Simulation summary

PBEsol predicts that LiInO2 (#166) has a CBM effective mass of 0.33 m_0.

GAM gives ordered InP0.8Sb0.2 (#160) a V/N of 28.5 Å³ per atom.

PET-MAD-S 1.6 (machine-learned potential) gives NbTiSi2 (#31) a Hill shear modulus of 107.4 GPa, a Young's modulus E in the Hill approximation of 263.8 GPa, a ν_VRH of 0.228, a v_L (polycrystal) of 7.471 km/s, a transverse sound velocity v_t of the polycrystalline aggregate of 4.436 km/s and a Debye temperature from elastic wave velocities of 593.3 K.

LC-ωPBE+SOC predicts that bixbyite Al2O3 has a calculated E_g of 13.11 eV. Experimentally, Al2O3 (α, R-3c) has a band gap of 8.8 eV (300 K).

PBEsol gives InBPSb (#160) a density of states N(E) averaged over approximately E_F ± 0.2 eV of 0.251 states/eV per atom.

HSE06 predicts that BaSrPb4As4 (P2/m) (remark: doubtful: the gap is so narrow that the bands may be crossed or inverted) has a calculated E_g of 0.13 eV.

HSE06 predicts that La2PtAuZn4 (#38) has a calculated E_g of 0.00 eV.

LDA predicts that Mg3Cu3In (#166) (in the unit cell of Mg3Rh3In) (remark: doubtful) has a density of states N(E) averaged over approximately E_F ± 0.2 eV of 0.314 states/eV per atom.